Calculated properties

RPBE//r²SCAN+rVV10 predicts that a neutral Zn atom on Ga's site in clean GaAs(110) surface under +3.0% in-plane strain (surface cell area 1.44 nm²) (remark: r2SCAN+rVV10 missed its lab check) has a segregation energy from the sixth atomic layer to the top atomic layer, negative if favourable of -0.13 eV, a segregation energy from the sixth atomic layer to the second atomic layer, negative if favourable of 0.01 eV, an E<sub>seg</sub>(6→3), negative = favourable of -0.02 eV and a layer-6-to-layer-4 segregation energy, negative values favour segregation of -0.01 eV.
HSE06-D3(BJ)//r²SCAN+rVV10 predicts that a neutral Si atom on In's site in bare InP(110) (surface cell area 1.47 nm²) (remark: r2SCAN+rVV10 missed its lab check; its electronic state is in doubt; may include the trapping of the dopant's carrier) has a segregation energy from the sixth atomic layer to the top atomic layer, negative if favourable of -0.94 eV, a segregation energy from the sixth atomic layer to the second atomic layer, negative if favourable of -0.75 eV, an E<sub>seg</sub>(6→3), negative = favourable of -0.46 eV and a layer-6-to-layer-4 segregation energy, negative values favour segregation of -0.25 eV.
HSE06-D3(BJ)//r²SCAN+rVV10 gives a neutral As atom on N's site in bare InN(10-10) (surface cell area 1.61 nm²) (remark: r2SCAN+rVV10 missed its lab check) a segregation energy from the sixth atomic layer to the top atomic layer, negative if favourable of -2.05 eV, a segregation energy from the sixth atomic layer to the second atomic layer, negative if favourable of -0.40 eV, an E<sub>seg</sub>(6→3), negative = favourable of -0.31 eV and a layer-6-to-layer-4 segregation energy, negative values favour segregation of -0.03 eV.
rev-vdW-DF2//r²SCAN+rVV10 gives a neutral Ca atom on Al's site in clean AlN(10-10) (1.23 nm² cell) (remark: r2SCAN+rVV10 missed its lab check; includes a rearrangement of the surface) a segregation energy from the sixth atomic layer to the top atomic layer, negative if favourable of -3.16 eV, a segregation energy from the sixth atomic layer to the second atomic layer, negative if favourable of -0.49 eV, an E<sub>seg</sub>(6→3), negative = favourable of -0.55 eV and a layer-6-to-layer-4 segregation energy, negative values favour segregation of -0.27 eV.
rev-vdW-DF2//r²SCAN+rVV10 predicts that a neutral As atom on N's site in clean GaN(10-10) (1.32 nm² cell) (remark: r2SCAN+rVV10 missed its lab check) has a segregation energy from the sixth atomic layer to the top atomic layer, negative if favourable of -3.11 eV, a segregation energy from the sixth atomic layer to the second atomic layer, negative if favourable of -0.84 eV, an E<sub>seg</sub>(6→3), negative = favourable of -0.43 eV and a layer-6-to-layer-4 segregation energy, negative values favour segregation of -0.10 eV.
ωB97M-V//r²SCAN+rVV10 predicts that a neutral Al atom on In's site in clean InP(110) (1.47 nm² cell) (remark: r2SCAN+rVV10 missed its lab check) has a segregation energy from the sixth atomic layer to the top atomic layer, negative if favourable of 0.25 eV, a segregation energy from the sixth atomic layer to the second atomic layer, negative if favourable of -0.04 eV, an E<sub>seg</sub>(6→3), negative = favourable of 0.00 eV and a layer-6-to-layer-4 segregation energy, negative values favour segregation of -0.01 eV.
rev-vdW-DF2//r²SCAN+rVV10 gives a neutral N atom on Sb's site in bare InSb(110) (surface cell area 1.80 nm²) (remark: r2SCAN+rVV10 missed its lab check) a segregation energy from the sixth atomic layer to the top atomic layer, negative if favourable of -0.04 eV, a segregation energy from the sixth atomic layer to the second atomic layer, negative if favourable of -0.28 eV, an E<sub>seg</sub>(6→3), negative = favourable of 0.09 eV and a layer-6-to-layer-4 segregation energy, negative values favour segregation of -0.06 eV.
HSE06-D3(BJ)//r²SCAN+rVV10 predicts that a neutral In atom on Ga's site in clean GaAs(110) surface under +3.0% in-plane strain (surface cell area 1.44 nm²) (remark: r2SCAN+rVV10 missed its lab check) has a segregation energy from the sixth atomic layer to the top atomic layer, negative if favourable of -0.12 eV, a segregation energy from the sixth atomic layer to the second atomic layer, negative if favourable of -0.03 eV, an E<sub>seg</sub>(6→3), negative = favourable of -0.02 eV and a layer-6-to-layer-4 segregation energy, negative values favour segregation of 0.01 eV.
HSE06-D3(BJ)//r²SCAN+rVV10 predicts that a neutral Bi atom on Si's site in chlorine-passivated silicon (110) surface (surface cell area 1.25 nm²) (remark: r2SCAN+rVV10 missed its lab check; includes the strain of a crowded layer; its electronic state is in doubt) has a segregation energy from the sixth atomic layer to the top atomic layer, negative if favourable of -0.04 eV, a segregation energy from the sixth atomic layer to the second atomic layer, negative if favourable of 0.11 eV, an E<sub>seg</sub>(6→3), negative = favourable of 0.03 eV, a layer-6-to-layer-4 segregation energy, negative values favour segregation of -0.03 eV and an E<sub>seg</sub>, sixth layer → top layer, with the top-site Cl released as ½ Cl<sub>2</sub> gas (negative = favourable) of -0.11 eV.